We ran r²SCAN on Y4CNS2 (P-3m1) and found that its field gradient Vzz (S) is 2.12 ×10²¹ V/m², its field gradient's asymmetry (S) is 0.00, its quadrupole coupling size (S) is 3.56 MHz and its highest NQR line (S) is 1.78 MHz.

When Ir2YLaP2O2 (P4mm) is calculated with r²SCAN, the field gradient Vzz (La) is 0.92 ×10²¹ V/m², the field gradient's asymmetry (La) is 0.00, the quadrupole coupling size (La) is 4.59 MHz, the highest NQR line (La) is 0.984 MHz, the field gradient Vzz (Y) is 7.31 ×10²¹ V/m² and the field gradient's asymmetry (Y) is 0.00.

We ran r²SCAN on Cu3MgCa3 (P2_1/m) and found that its field gradient Vzz (Mg) is -1.12 ×10²¹ V/m², its field gradient's asymmetry (Mg) is 0.07, its quadrupole coupling size (Mg) is 5.39 MHz and its highest NQR line (Mg) is 1.61 MHz.

When PbZr2O2 (I4/mmm) is calculated with r²SCAN, the field gradient Vzz (Pb) is -42.7 ×10²¹ V/m², the field gradient's asymmetry (Pb) is 0.00, the field gradient Vzz (Zr) is -1.60 ×10²¹ V/m², the field gradient's asymmetry (Zr) is 0.00, the quadrupole coupling size (Zr) is 6.79 MHz and the highest NQR line (Zr) is 2.04 MHz.

When RbZn4P3 (P4/mmm) is calculated with r²SCAN, the field gradient Vzz (Rb) is -1.28 ×10²¹ V/m², the field gradient's asymmetry (Rb) is 0.00, the quadrupole coupling size (Rb) is 4.12 MHz, the highest NQR line (Rb) is 2.06 MHz, the field gradient Vzz (Zn) is -5.66 ×10²¹ V/m² and the field gradient's asymmetry (Zn) is 0.54.

When U2CaO6 (Immm) is calculated with r²SCAN+U, the field gradient Vzz (Ca) is 1.60 ×10²¹ V/m², the field gradient's asymmetry (Ca) is 0.80, the quadrupole coupling size (Ca) is 1.58 MHz and the highest NQR line (Ca) is 0.315 MHz.

When PtRu3Y4 (P4/mmm) is calculated with r²SCAN, the field gradient Vzz (Y) is 0.38 ×10²¹ V/m² and the field gradient's asymmetry (Y) is 0.26.

When PaRbCsO4 (I4mm) is calculated with r²SCAN, the field gradient Vzz (Cs) is -0.24 ×10²¹ V/m², the field gradient's asymmetry (Cs) is 0.00, the quadrupole coupling size (Cs) is 0.020 MHz, the highest NQR line (Cs) is 0.004 MHz, the field gradient Vzz (Rb) is 0.37 ×10²¹ V/m² and the field gradient's asymmetry (Rb) is 0.00.

When SrRhAtO6 (P312) is calculated with r²SCAN, the field gradient Vzz (At) is 17.3 ×10²¹ V/m², the field gradient's asymmetry (At) is 0.00, the field gradient Vzz (O) is -11.8 ×10²¹ V/m², the field gradient's asymmetry (O) is 0.80, the quadrupole coupling size (O) is 7.32 MHz and the highest NQR line (O) is 2.00 MHz.

When Mn2CaRb3Br9 (P-3m1) is calculated with r²SCAN+U+rVV10, the field gradient Vzz (Ca) is -0.171 ×10²¹ V/m², the field gradient's asymmetry (Ca) is 0.00, the quadrupole coupling size (Ca) is 0.168 MHz, the highest NQR line (Ca) is 0.036 MHz, the field gradient Vzz (Mn) is 0.086 ×10²¹ V/m² and the field gradient's asymmetry (Mn) is 0.00.

We ran r²SCAN on CuSc2Se4 (Fd-3m) and found that its field gradient Vzz (Cu) is 0.00 ×10²¹ V/m², its field gradient Vzz (Sc) is 0.67 ×10²¹ V/m², its field gradient's asymmetry (Sc) is 0.00, its quadrupole coupling size (Sc) is 3.56 MHz, its highest NQR line (Sc) is 0.763 MHz and its field gradient Vzz (Se) is 7.97 ×10²¹ V/m².

We ran r²SCAN on PdNiSr2N (P4/mmm) and found that its field gradient Vzz (Sr) is -11.0 ×10²¹ V/m², its field gradient's asymmetry (Sr) is 0.69, its quadrupole coupling size (Sr) is 80.9 MHz, its highest NQR line (Sr) is 13.0 MHz, its field gradient Vzz (Ni) is -2.51 ×10²¹ V/m² and its field gradient's asymmetry (Ni) is 0.00.

When Nb4MnO12 (P1) is calculated with r²SCAN+U, the field gradient Vzz (Mn) is -1.82 ×10²¹ V/m², the field gradient's asymmetry (Mn) is 0.60, the quadrupole coupling size (Mn) is 14.6 MHz and the highest NQR line (Mn) is 4.12 MHz.

We ran r²SCAN on GaAu5 (Cmmm) and found that its field gradient Vzz (Ga) is -1.10 ×10²¹ V/m², its field gradient's asymmetry (Ga) is 0.99, its quadrupole coupling size (Ga) is 4.53 MHz and its highest NQR line (Ga) is 2.61 MHz.

We ran r²SCAN on La4CoAg (P21/m) and found that its field gradient Vzz (Co) is 4.96 ×10²¹ V/m², its field gradient's asymmetry (Co) is 0.94, its quadrupole coupling size (Co) is 50.4 MHz, its highest NQR line (Co) is 9.77 MHz, its field gradient Vzz (Ag) is 6.65 ×10²¹ V/m² and its field gradient's asymmetry (Ag) is 0.45.

When Be2SeS (I-42d) is calculated with r²SCAN, the field gradient Vzz (Be) is -0.042 ×10²¹ V/m², the field gradient's asymmetry (Be) is 0.73, the quadrupole coupling size (Be) is 0.054 MHz, the highest NQR line (Be) is 0.029 MHz, the field gradient Vzz (Se) is -1.20 ×10²¹ V/m² and the field gradient's asymmetry (Se) is 0.00.

When FeWV (P4/nmm) is calculated with r²SCAN, the field gradient Vzz (V) is 0.55 ×10²¹ V/m², the field gradient's asymmetry (V) is 0.00, the quadrupole coupling size (V) is 0.693 MHz, the highest NQR line (V) is 0.149 MHz, the field gradient Vzz (W) is 2.81 ×10²¹ V/m² and the field gradient's asymmetry (W) is 0.00.

When AgLaSeS (R-3m) is calculated with r²SCAN+rVV10, the field gradient Vzz (Ag) is -1.73 ×10²¹ V/m², the field gradient's asymmetry (Ag) is 0.00, the field gradient Vzz (La) is 6.45 ×10²¹ V/m², the field gradient's asymmetry (La) is 0.00, the quadrupole coupling size (La) is 32.1 MHz and the highest NQR line (La) is 6.88 MHz.

When Ag3Te2 (Ibam) is calculated with r²SCAN, the field gradient Vzz (Te) is -15.0 ×10²¹ V/m² and the field gradient's asymmetry (Te) is 0.25.

When ThCr2Si2-type Zn2BaAs2 is calculated with r²SCAN, the field gradient Vzz (Ba) is -1.10 ×10²¹ V/m², the field gradient's asymmetry (Ba) is 0.00, the quadrupole coupling size (Ba) is 6.26 MHz, the highest NQR line (Ba) is 3.13 MHz, the field gradient Vzz (Zn) is -0.44 ×10²¹ V/m² and the field gradient's asymmetry (Zn) is 0.00.

When In3TlNa2I6 (C2/m) is calculated with r²SCAN+rVV10, the field gradient Vzz (Na) is -0.24 ×10²¹ V/m², the field gradient's asymmetry (Na) is 0.30, the quadrupole coupling size (Na) is 0.615 MHz, the highest NQR line (Na) is 0.312 MHz, the field gradient Vzz (Tl) is 6.19 ×10²¹ V/m² and the field gradient's asymmetry (Tl) is 0.36.

We ran r²SCAN on ScCuS2 (P3m1) and found that its field gradient Vzz (Cu) is -1.78 ×10²¹ V/m², its field gradient's asymmetry (Cu) is 0.00, its quadrupole coupling size (Cu) is 9.45 MHz, its highest NQR line (Cu) is 4.73 MHz, its field gradient Vzz (Sc) is 0.56 ×10²¹ V/m² and its field gradient's asymmetry (Sc) is 0.00.

When Pt12TiY3 (P4/mmm) is calculated with r²SCAN, the field gradient Vzz (Ti) is -1.04 ×10²¹ V/m², the field gradient's asymmetry (Ti) is 0.00, the quadrupole coupling size (Ti) is 6.21 MHz and the highest NQR line (Ti) is 1.33 MHz.

When BaPbC2O6 (C2/c) is calculated with r²SCAN, the field gradient Vzz (Ba) is -3.87 ×10²¹ V/m², the field gradient's asymmetry (Ba) is 0.45, the quadrupole coupling size (Ba) is 22.1 MHz, the highest NQR line (Ba) is 11.4 MHz, the field gradient Vzz (Pb) is 4.22 ×10²¹ V/m² and the field gradient's asymmetry (Pb) is 0.32.